organosilicate glass (SiCOH) with 25% of its bridges as Si-CH2-Si (Si32C16O48H32 model), one CO2 molecule, static geometry at the minimum-energy site of one simulation cell, centre 2.7 Å from the closest atom of the guest-free glass, closest contact O···H = 2.53 Å / r2SCAN+rVV10 (remark: the glass is a bond-switching model) / harmonic vibrational frequency of the guest's 7th highest mode with the glass atoms frozen 80 cm⁻¹ / harmonic vibrational frequency of the guest's 8th highest mode with the glass atoms frozen 50 cm⁻¹
amorphous SiO2 with one OH group per six Si atoms (Si36O75H6 model), one CO2 molecule, single-cell bottleneck, center-to-nearest-atom distance 0.7 Å in the pristine glass, closest approach 1.97 Å between O and H, evaluated at the transition state / r2SCAN+rVV10 (remark: the glass is a bond-switching model; a lower path may be missing) / harmonic vibrational frequency of the guest's 7th highest mode with the glass atoms frozen 120 cm⁻¹ / harmonic vibrational frequency of the guest's 8th highest mode with the glass atoms frozen 70 cm⁻¹
amorphous TiO2, one Ar atom, at one cell's lowest site, centred 1.79 Å from the nearest atom of the undisturbed glass, closest contact Ar to O 2.58 Å, at rest / r2SCAN+rVV10 (remark: a learned potential made the glass; bonds of the glass change) / highest harmonic normal-mode frequency of the gas species with the glass network fixed 220 cm⁻¹ / 2nd highest guest harmonic frequency in the frozen-host approximation 130 cm⁻¹ / 3rd highest harmonic frequency of the guest (host atoms fixed) 90 cm⁻¹
C96H54 model of a-C:H at 36 at% H, one NH3 molecule, static geometry at the minimum-energy site of one simulation cell, centre 2.12 Å from the closest atom of the guest-free glass, closest contact H···C = 2.11 Å / r2SCAN+rVV10 (remark: the glass is a bond-switching model; for the intact gas, which may also react with the glass) / highest harmonic normal-mode frequency of the gas species with the glass network fixed 3500 cm⁻¹ / 2nd highest guest harmonic frequency in the frozen-host approximation 3480 cm⁻¹ / 3rd highest harmonic frequency of the guest (host atoms fixed) 3400 cm⁻¹ / harmonic vibrational frequency of the guest's 4th highest mode with the glass atoms frozen 1640 cm⁻¹ / harmonic vibrational frequency of the guest's 5th highest mode with the glass atoms frozen 1640 cm⁻¹ / harmonic vibrational frequency of the guest's 6th highest mode with the glass atoms frozen 1180 cm⁻¹
amorphous SiBCN with 8% H (modelled as Si28B24N54C8H10), one H2O molecule, at one cell's bottleneck, in a ring of 3 Si, 4 B, 1 C and 6 N atoms, centred 1.63 Å from the nearest atom of the undisturbed glass, closest contact H to N 1.64 Å, at the transition state / r2SCAN+rVV10 (remark: the glass is a bond-switching model; for the intact gas, which may also react with the glass) / highest harmonic normal-mode frequency of the gas species with the glass network fixed 3470 cm⁻¹ / 2nd highest guest harmonic frequency in the frozen-host approximation 3360 cm⁻¹ / 3rd highest harmonic frequency of the guest (host atoms fixed) 1710 cm⁻¹ / harmonic vibrational frequency of the guest's 4th highest mode with the glass atoms frozen 880 cm⁻¹ / harmonic vibrational frequency of the guest's 5th highest mode with the glass atoms frozen 750 cm⁻¹ / harmonic vibrational frequency of the guest's 6th highest mode with the glass atoms frozen 620 cm⁻¹
amorphous SiCN:H with a hydrogen content of 39 at.% (simulation cell Si36N22C28H54), one HCl molecule, at rest in the deepest energy well of a single cell, centered 2.79 Å from the closest atom of the undisturbed matrix, with a closest H–H contact of 1.54 Å / r2SCAN+rVV10 (remark: the glass is a bond-switching model; for the intact gas, which may also react with the glass) / highest harmonic normal-mode frequency of the gas species with the glass network fixed 2470 cm⁻¹ / 2nd highest guest harmonic frequency in the frozen-host approximation 470 cm⁻¹ / 3rd highest harmonic frequency of the guest (host atoms fixed) 440 cm⁻¹ / harmonic vibrational frequency of the guest's 4th highest mode with the glass atoms frozen 90 cm⁻¹ / harmonic vibrational frequency of the guest's 5th highest mode with the glass atoms frozen 60 cm⁻¹ / harmonic vibrational frequency of the guest's 6th highest mode with the glass atoms frozen 30 cm⁻¹
GeS2 in non-crystalline form, one He atom, single-cell bottleneck, center-to-nearest-atom distance 2.71 Å in the pristine glass, closest approach 2.75 Å between He and S, evaluated at the transition state / r2SCAN+rVV10 (remark: a learned potential made the glass) / highest harmonic normal-mode frequency of the gas species with the glass network fixed 300 cm⁻¹ / 2nd highest guest harmonic frequency in the frozen-host approximation 220 cm⁻¹
HfSiO4 in non-crystalline form, one N2 molecule, saddle point at the diffusion bottleneck in one simulation cell, ring of 2 Hf + 6 Si + 8 O, center 1.5 Å from the nearest unperturbed host atom, closest contact d(N–O) = 2.46 Å / r2SCAN+rVV10 (remark: a learned potential made the glass; bonds of the glass change) / highest harmonic normal-mode frequency of the gas species with the glass network fixed 2470 cm⁻¹ / 2nd highest guest harmonic frequency in the frozen-host approximation 280 cm⁻¹ / 3rd highest harmonic frequency of the guest (host atoms fixed) 240 cm⁻¹ / harmonic vibrational frequency of the guest's 4th highest mode with the glass atoms frozen 180 cm⁻¹ / harmonic vibrational frequency of the guest's 5th highest mode with the glass atoms frozen 150 cm⁻¹
amorphous SiO2 of ordinary density, built by bond switching, one Ne atom, at one cell's bottleneck, in a ring of 7 Si and 7 O atoms, centred 2.41 Å from the nearest atom of the undisturbed glass, closest contact Ne to O 2.49 Å, at the transition state / r2SCAN+rVV10 (remark: the glass is a bond-switching model) / highest harmonic normal-mode frequency of the gas species with the glass network fixed 210 cm⁻¹ / 2nd highest guest harmonic frequency in the frozen-host approximation 170 cm⁻¹
fluorosilicate glass (SiOF) with 7% F (modelled as Si36F8O68), one H2O molecule, at one cell's lowest site, centred 2.54 Å from the nearest atom of the undisturbed glass, closest contact H to F 2.00 Å, at rest / r2SCAN+rVV10 (remark: the glass is a bond-switching model) / highest harmonic normal-mode frequency of the gas species with the glass network fixed 3850 cm⁻¹ / 2nd highest guest harmonic frequency in the frozen-host approximation 3750 cm⁻¹ / 3rd highest harmonic frequency of the guest (host atoms fixed) 1600 cm⁻¹ / harmonic vibrational frequency of the guest's 4th highest mode with the glass atoms frozen 450 cm⁻¹ / harmonic vibrational frequency of the guest's 5th highest mode with the glass atoms frozen 400 cm⁻¹ / harmonic vibrational frequency of the guest's 6th highest mode with the glass atoms frozen 320 cm⁻¹
porous organosilicate glass (SiCOH) with two methyl groups to three Si (modelled as Si27C18O45H54), one HF molecule, at one cell's lowest site, centred 2.24 Å from the nearest atom of the undisturbed glass, closest contact H to O 1.64 Å, at rest / r2SCAN+rVV10 (remark: the glass is a bond-switching model) / highest harmonic normal-mode frequency of the gas species with the glass network fixed 3420 cm⁻¹ / 2nd highest guest harmonic frequency in the frozen-host approximation 840 cm⁻¹ / 3rd highest harmonic frequency of the guest (host atoms fixed) 710 cm⁻¹ / harmonic vibrational frequency of the guest's 4th highest mode with the glass atoms frozen 190 cm⁻¹ / harmonic vibrational frequency of the guest's 5th highest mode with the glass atoms frozen 90 cm⁻¹ / harmonic vibrational frequency of the guest's 6th highest mode with the glass atoms frozen 50 cm⁻¹
amorphous Si-O-C network in which 9% of the atoms are C and none are H (model stoichiometry Si42C10O64), one CH4 molecule, saddle point at the diffusion bottleneck in one simulation cell, ring of 10 Si + 1 C + 9 O, center 2.34 Å from the nearest unperturbed host atom, closest contact d(H–O) = 2.04 Å / r2SCAN+rVV10 (remark: the glass is a bond-switching model) / harmonic vibrational frequency of the guest's 7th highest mode with the glass atoms frozen 1360 cm⁻¹ / harmonic vibrational frequency of the guest's 8th highest mode with the glass atoms frozen 1350 cm⁻¹ / harmonic vibrational frequency of the guest's 9th highest mode with the glass atoms frozen 1310 cm⁻¹ / harmonic vibrational frequency of the guest's 10th highest mode with the glass atoms frozen 520 cm⁻¹ / harmonic vibrational frequency of the guest's 11th highest mode with the glass atoms frozen 480 cm⁻¹ / harmonic vibrational frequency of the guest's 12th highest mode with the glass atoms frozen 410 cm⁻¹
amorphous Zr2Al2O7, one H2O molecule, at one cell's lowest site, centred 2.37 Å from the nearest atom of the undisturbed glass, closest contact H to O 1.56 Å, at rest / r2SCAN+rVV10 (remark: a learned potential made the glass; for the intact gas, which may also react with the glass) / harmonic vibrational frequency of the guest's 7th highest mode with the glass atoms frozen 340 cm⁻¹ / harmonic vibrational frequency of the guest's 8th highest mode with the glass atoms frozen 330 cm⁻¹ / harmonic vibrational frequency of the guest's 9th highest mode with the glass atoms frozen 240 cm⁻¹
hydrogenated amorphous silicon, with 10% H (modelled as H12Si108), one NH3 molecule, at one cell's bottleneck, in a ring of 17 Si atoms, centred 0.81 Å from the nearest atom of the undisturbed glass, closest contact H to H 1.64 Å, at the transition state / r2SCAN+rVV10 (remark: a learned potential made the glass; for the intact gas, which may also react with the glass) / highest harmonic normal-mode frequency of the gas species with the glass network fixed 3440 cm⁻¹ / 2nd highest guest harmonic frequency in the frozen-host approximation 3370 cm⁻¹ / 3rd highest harmonic frequency of the guest (host atoms fixed) 3260 cm⁻¹ / harmonic vibrational frequency of the guest's 4th highest mode with the glass atoms frozen 1600 cm⁻¹ / harmonic vibrational frequency of the guest's 5th highest mode with the glass atoms frozen 1560 cm⁻¹ / harmonic vibrational frequency of the guest's 6th highest mode with the glass atoms frozen 1300 cm⁻¹
amorphous Si4O5N2, one HF molecule, at one cell's lowest site, centred 2.57 Å from the nearest atom of the undisturbed glass, closest contact H to O 1.63 Å, at rest / r2SCAN+rVV10 (remark: a learned potential made the glass; for the intact gas, which may also react with the glass) / highest harmonic normal-mode frequency of the gas species with the glass network fixed 3450 cm⁻¹ / 2nd highest guest harmonic frequency in the frozen-host approximation 790 cm⁻¹ / 3rd highest harmonic frequency of the guest (host atoms fixed) 710 cm⁻¹ / harmonic vibrational frequency of the guest's 4th highest mode with the glass atoms frozen 210 cm⁻¹ / harmonic vibrational frequency of the guest's 5th highest mode with the glass atoms frozen 120 cm⁻¹ / harmonic vibrational frequency of the guest's 6th highest mode with the glass atoms frozen 60 cm⁻¹
borophosphosilicate glass (BPSG) with 3 B and 2 P atoms per 14 Si atoms (Si28B6P4O75 cell), one H2O molecule, static geometry at the minimum-energy site of one simulation cell, centre 1.99 Å from the closest atom of the guest-free glass, closest contact H···O = 1.54 Å / r2SCAN+rVV10 (remark: the glass is a bond-switching model) / highest harmonic normal-mode frequency of the gas species with the glass network fixed 3590 cm⁻¹ / 2nd highest guest harmonic frequency in the frozen-host approximation 2740 cm⁻¹ / 3rd highest harmonic frequency of the guest (host atoms fixed) 1600 cm⁻¹ / harmonic vibrational frequency of the guest's 4th highest mode with the glass atoms frozen 1140 cm⁻¹ / harmonic vibrational frequency of the guest's 5th highest mode with the glass atoms frozen 980 cm⁻¹ / harmonic vibrational frequency of the guest's 6th highest mode with the glass atoms frozen 610 cm⁻¹
phosphosilicate glass (P/Si molar ratio 0.125, simulated as Si32P4O74), one CO2 molecule, static geometry at the minimum-energy site of one simulation cell, centre 2.78 Å from the closest atom of the guest-free glass, closest contact C···O = 2.82 Å / r2SCAN+rVV10 (remark: the glass is a bond-switching model) / harmonic vibrational frequency of the guest's 7th highest mode with the glass atoms frozen 70 cm⁻¹ / harmonic vibrational frequency of the guest's 8th highest mode with the glass atoms frozen 50 cm⁻¹ / harmonic vibrational frequency of the guest's 9th highest mode with the glass atoms frozen 30 cm⁻¹
Si30C10O55H30 supercell representing OSG (SiCOH) with 1 terminal methyl per 3 Si, one CO2 molecule, single-cell bottleneck, center-to-nearest-atom distance 2.36 Å in the pristine glass, closest approach 2.35 Å between O and H, evaluated at the transition state / r2SCAN+rVV10 (remark: the glass is a bond-switching model; one of the path's saddles is unconfirmed, so the barrier may be too low) / highest harmonic normal-mode frequency of the gas species with the glass network fixed 2420 cm⁻¹ / 2nd highest guest harmonic frequency in the frozen-host approximation 1360 cm⁻¹ / 3rd highest harmonic frequency of the guest (host atoms fixed) 630 cm⁻¹ / harmonic vibrational frequency of the guest's 4th highest mode with the glass atoms frozen 620 cm⁻¹ / harmonic vibrational frequency of the guest's 5th highest mode with the glass atoms frozen 220 cm⁻¹ / harmonic vibrational frequency of the guest's 6th highest mode with the glass atoms frozen 170 cm⁻¹
hydrogenated amorphous silicon nitride (a-SiN:H, 20 at.% H, Si44N62H26 supercell), one Ne atom, static geometry at the minimum-energy site of one simulation cell, centre 2.65 Å from the closest atom of the guest-free glass, closest contact Ne···H = 2.65 Å / r2SCAN+rVV10 (remark: the glass is a bond-switching model) / highest harmonic normal-mode frequency of the gas species with the glass network fixed 70 cm⁻¹ / 2nd highest guest harmonic frequency in the frozen-host approximation 40 cm⁻¹
amorphous hydrogenated silicon carbide (a-SiC:H) containing 42 at.% hydrogen (Si40C44H60 model), one Kr atom, transition structure at the bottleneck site of one cell, centred 1.42 Å from the nearest atom of the original gas-free glass, encircled by 9 Si and 9 C ring atoms, nearest contact krypton to hydrogen at 2.16 Å / r2SCAN+rVV10 (remark: the glass is a bond-switching model) / highest harmonic normal-mode frequency of the gas species with the glass network fixed 200 cm⁻¹ / 2nd highest guest harmonic frequency in the frozen-host approximation 110 cm⁻¹
SiOₓ (amorphous, x = 1.5, cell formula Si44O66), one H2O molecule, static geometry at the minimum-energy site of one simulation cell, centre 2.61 Å from the closest atom of the guest-free glass, closest contact H···O = 1.98 Å / r2SCAN+rVV10 (remark: the glass is a bond-switching model) / highest harmonic normal-mode frequency of the gas species with the glass network fixed 3760 cm⁻¹ / 2nd highest guest harmonic frequency in the frozen-host approximation 3680 cm⁻¹ / 3rd highest harmonic frequency of the guest (host atoms fixed) 1620 cm⁻¹ / harmonic vibrational frequency of the guest's 4th highest mode with the glass atoms frozen 580 cm⁻¹ / harmonic vibrational frequency of the guest's 5th highest mode with the glass atoms frozen 520 cm⁻¹ / harmonic vibrational frequency of the guest's 6th highest mode with the glass atoms frozen 340 cm⁻¹
sp²-bonded a-BN, one Xe atom, saddle point at one simulation cell's bottleneck, ring of 7 B + 7 N, centred 1.55 Å from the closest atom of the pristine glass, closest contact Xe···B 2.44 Å / r2SCAN+rVV10 (remark: the glass is a bond-switching model; bonds of the glass change) / highest harmonic normal-mode frequency of the gas species with the glass network fixed 220 cm⁻¹ / 2nd highest guest harmonic frequency in the frozen-host approximation 150 cm⁻¹
Ta2O5 in non-crystalline form, one H2 molecule, at the saddle point of the hop through one cell's limiting aperture, a ring window of 5 Ta and 5 O atoms, centered 1.48 Å from the closest atom of the undeformed glass, nearest contact H–O 2.12 Å / r2SCAN+rVV10 (remark: a learned potential made the glass) / highest harmonic normal-mode frequency of the gas species with the glass network fixed 4480 cm⁻¹ / 2nd highest guest harmonic frequency in the frozen-host approximation 890 cm⁻¹ / 3rd highest harmonic frequency of the guest (host atoms fixed) 610 cm⁻¹ / harmonic vibrational frequency of the guest's 4th highest mode with the glass atoms frozen 430 cm⁻¹ / harmonic vibrational frequency of the guest's 5th highest mode with the glass atoms frozen 280 cm⁻¹
Si3N4 in non-crystalline form, one Ar atom, saddle point at one simulation cell's bottleneck, ring of 5 Si + 5 N, centred 2.03 Å from the closest atom of the pristine glass, closest contact Ar···Si 2.40 Å / r2SCAN+rVV10 (remark: a learned potential made the glass; bonds of the glass change) / highest harmonic normal-mode frequency of the gas species with the glass network fixed 360 cm⁻¹ / 2nd highest guest harmonic frequency in the frozen-host approximation 310 cm⁻¹